First-principles data

- (101)-oriented Sr2Cu surface (No. 139), 11.0 Å slab: r2SCAN+D3(BJ) mean density of states in a window of roughly ±0.2 eV centred on EF 0.797 states/eV per atom
- (110)-oriented Hf3Ti2N5 surface (No. 139), 8.8 Å slab: HISS (remark: doubtful) mean density of states in a window of roughly ±0.2 eV centred on EF 0.299 states/eV per atom
- (110)-oriented MoAs2 surface (No. 12), 6.1 Å slab: HSE06 mean density of states in a window of roughly ±0.2 eV centred on EF 0.456 states/eV per atom
- (100)-oriented Sc2Co2Si surface (No. 71), 7.5 Å slab: TM mean density of states in a window of roughly ±0.2 eV centred on EF 0.945 states/eV per atom